{"compound": "a single Cu adatom on Al(111) under 3% of biaxial tension", "method": "transition-state theory on r²SCAN+rVV10", "remark": "not checked against measurements; the prefactor is assumed, and may be tenfold off", "rate constant kex(25 °C) per path for exchange with a surface atom [s⁻¹]": 3.5e+08, "rate constant kex(100 °C) per path for exchange with a surface atom [s⁻¹]": 2.1e+09, "rate constant kex(250 °C) per path for exchange with a surface atom [s⁻¹]": 1.7e+10, "rate constant kex(400 °C) per path for exchange with a surface atom [s⁻¹]": 5.2e+10}
{"compound": "one adsorbed V atom on an Rh(110) substrate", "method": "transition-state theory on RPBE with PBEsol's prefactor", "remark": "the same calculation in r2SCAN+rVV10 missed its lab check on barriers; the adatom is metastable, as it's lower once it enters or rearranges the surface; functionals disagree on its spin; the prefactor is assumed, and may be tenfold off; only a scale, as the barrier is under 3 kT", "rate constant kex(400 °C) per path for exchange with a surface atom [s⁻¹]": 1.1e+11}
{"compound": "single W adatom on Ru(1 ML, pseudomorphic)/Mo(110)", "method": "transition-state theory on r²SCAN+rVV10", "remark": "not checked against measurements; probably depends on the cell's size; the added element's arrangement is assumed; the prefactor is assumed, and may be tenfold off", "rate constant kex(25 °C) per path for exchange with a surface atom [s⁻¹]": 1.8e+06, "rate constant kex(100 °C) per path for exchange with a surface atom [s⁻¹]": 4.6e+07, "rate constant kex(250 °C) per path for exchange with a surface atom [s⁻¹]": 2e+09, "rate constant kex(400 °C) per path for exchange with a surface atom [s⁻¹]": 1.8e+10}
{"compound": "Ag monomer on Fe(100)", "method": "transition-state theory on RPBE", "remark": "the same calculation in r2SCAN+rVV10 missed its lab check on barriers; the prefactor is assumed, and may be tenfold off", "rate constant kex(25 °C) per path for exchange with a surface atom [s⁻¹]": 0.0039, "rate constant kex(100 °C) per path for exchange with a surface atom [s⁻¹]": 3.4, "rate constant kex(250 °C) per path for exchange with a surface atom [s⁻¹]": 7800, "rate constant kex(400 °C) per path for exchange with a surface atom [s⁻¹]": 560000}
{"compound": "Co monomer on Pt(100)", "method": "transition-state theory on r²SCAN+rVV10", "remark": "this method missed its lab check on barriers; the prefactor is assumed, and may be tenfold off", "rate constant kex(25 °C) per path for exchange with a surface atom [s⁻¹]": 11, "rate constant kex(100 °C) per path for exchange with a surface atom [s⁻¹]": 2300, "rate constant kex(250 °C) per path for exchange with a surface atom [s⁻¹]": 1.1e+06, "rate constant kex(400 °C) per path for exchange with a surface atom [s⁻¹]": 3.3e+07}
{"compound": "Al monomer on W(100)", "method": "transition-state theory on r²SCAN+rVV10", "remark": "this method missed its lab check on barriers; the slab's magnetism may be an artefact; the prefactor is assumed, and may be tenfold off", "rate constant kex(25 °C) per path for exchange with a surface atom [s⁻¹]": 8.1e-23, "rate constant kex(100 °C) per path for exchange with a surface atom [s⁻¹]": 8.9e-16, "rate constant kex(250 °C) per path for exchange with a surface atom [s⁻¹]": 9.4e-08, "rate constant kex(400 °C) per path for exchange with a surface atom [s⁻¹]": 0.0026}
{"compound": "Y monomer on Au(100)", "method": "transition-state theory on RPBE with r²SCAN+rVV10's prefactor", "remark": "the same calculation in r2SCAN+rVV10 missed its lab check on barriers; the adatom is metastable, as it's lower once it enters or rearranges the surface; the prefactor is assumed, and may be tenfold off; only a scale, as the barrier is under 3 kT", "rate constant kex(25 °C) per path for exchange with a surface atom [s⁻¹]": 1e+12, "rate constant kex(100 °C) per path for exchange with a surface atom [s⁻¹]": 1.3e+12, "rate constant kex(250 °C) per path for exchange with a surface atom [s⁻¹]": 1.5e+12, "rate constant kex(400 °C) per path for exchange with a surface atom [s⁻¹]": 1.7e+12}
{"compound": "a single Ag adatom on Cu(110) under 1.5% of biaxial tension", "method": "transition-state theory on PBEsol with r²SCAN+rVV10's prefactor", "remark": "not checked against measurements; the prefactor is assumed, and may be tenfold off", "rate constant kex(25 °C) per path for exchange with a surface atom [s⁻¹]": 11000, "rate constant kex(100 °C) per path for exchange with a surface atom [s⁻¹]": 470000, "rate constant kex(250 °C) per path for exchange with a surface atom [s⁻¹]": 3.5e+07, "rate constant kex(400 °C) per path for exchange with a surface atom [s⁻¹]": 3.8e+08}
{"compound": "W monomer on Zr(0001)", "method": "transition-state theory on PBEsol", "remark": "the same calculation in r2SCAN+rVV10 missed its lab check on barriers; functionals disagree on its spin; the prefactor is assumed, and may be tenfold off", "rate constant kex(25 °C) per path for exchange with a surface atom [s⁻¹]": 6.7e+06, "rate constant kex(100 °C) per path for exchange with a surface atom [s⁻¹]": 8.2e+07, "rate constant kex(250 °C) per path for exchange with a surface atom [s⁻¹]": 1.4e+09, "rate constant kex(400 °C) per path for exchange with a surface atom [s⁻¹]": 7e+09}
{"compound": "single Ru adatom on Ta(110) with Sb in a quarter of its top layer", "method": "transition-state theory on RPBE with r²SCAN+rVV10's prefactor", "remark": "not checked against measurements; the adatom is metastable, as it's lower once it enters or rearranges the surface; probably depends on the cell's size; the added element's arrangement is assumed; the prefactor is assumed, and may be tenfold off", "rate constant kex(25 °C) per path for exchange with a surface atom [s⁻¹]": 400, "rate constant kex(100 °C) per path for exchange with a surface atom [s⁻¹]": 38000, "rate constant kex(250 °C) per path for exchange with a surface atom [s⁻¹]": 6.8e+06, "rate constant kex(400 °C) per path for exchange with a surface atom [s⁻¹]": 1.2e+08}
{"compound": "a single V adatom on Pd(100)", "method": "transition-state theory on RPBE with PBEsol's prefactor", "remark": "the same calculation in r2SCAN+rVV10 missed its lab check on barriers; the adatom is metastable, as it's lower once it enters or rearranges the surface; the program warned about an electronic state; the slab's magnetism may be an artefact; the prefactor is assumed, and may be tenfold off; only a scale, as the barrier is under 3 kT", "rate constant kex(25 °C) per path for exchange with a surface atom [s⁻¹]": 1.7e+12, "rate constant kex(100 °C) per path for exchange with a surface atom [s⁻¹]": 2.2e+12, "rate constant kex(250 °C) per path for exchange with a surface atom [s⁻¹]": 3e+12, "rate constant kex(400 °C) per path for exchange with a surface atom [s⁻¹]": 3.6e+12}
{"compound": "single aluminum adatom on silver (111) subjected to 3% in-plane biaxial compression", "method": "transition-state theory on RPBE with r²SCAN+rVV10's prefactor", "remark": "not checked against measurements; the prefactor is assumed, and may be tenfold off", "rate constant kex(25 °C) per path for exchange with a surface atom [s⁻¹]": 950000, "rate constant kex(100 °C) per path for exchange with a surface atom [s⁻¹]": 1.8e+07, "rate constant kex(250 °C) per path for exchange with a surface atom [s⁻¹]": 5.4e+08, "rate constant kex(400 °C) per path for exchange with a surface atom [s⁻¹]": 3.5e+09}